Calculated properties

Compound, Space group, System, Theory, Result
C2H18CdN2O12S2, No. 2, -, LDA, computed smallest direct gap 4.628 eV
Sr2YBiO2Te3, Cm, +2.4% biaxial strain in the (001) plane, GLLB-SC, computed smallest direct gap 3.277 eV
Hf3Pt2NiSi3, Imm2, -, HSE06, computed smallest direct gap 1.360 eV
CdInTlGeSe4, No. 23, -, B3LYP+SOC, computed smallest direct gap 1.183 eV
C6H8N2O2, No. 14, under an applied pressure of 3 GPa, HSE06+D3(BJ), computed smallest direct gap 3.221 eV
ordered CdSe0.75Te0.25, No. 160, -, B3LYP, computed smallest direct gap 1.151 eV
In7P4As3, No. 160, "R3m-ordered, unlike-pair fraction 29%", HSE06, computed smallest direct gap 0.870 eV
CsY2TlTe4, P-6m2, +1.2% biaxial strain in the (0001) plane, HSE12, computed smallest direct gap 2.835 eV
C9H9NO2, P-1, +1.2% biaxial strain in the (001) plane, r2SCAN+D3(BJ)-ATM, computed smallest direct gap 3.233 eV
C5H8F4N2O, No. 15, +1.5% biaxial (001) strain at constant perpendicular cell length, HSE06+D3(BJ), computed smallest direct gap 6.439 eV
ordered Cs0.5K0.25Rb0.25Mg0.5Cd0.5Sb, No. 42, +1.2% axial strain in the [100] direction, LAK, computed smallest direct gap 0.651 eV
GaAlSb2, P3m1, -, HSE06, computed smallest direct gap 0.888 eV; hole mass (harmonic mean over directions) 0.154 m_e
PtTiS2Se2, No. 164, with the lattice vectors of TiSnS2Se2, LDA, computed smallest direct gap 0.277 eV
Sr3Ga3Ge2TaO14, P321, -, DD-r2SCANH, computed smallest direct gap 7.043 eV
Pb3HgS3Se, No. 160, -, WC, computed smallest direct gap 0.630 eV
In2Ca3O6, No. 139, under an applied pressure of 3 GPa, HSE06, computed smallest direct gap 3.452 eV; median energy of the optical transitions 9.083 eV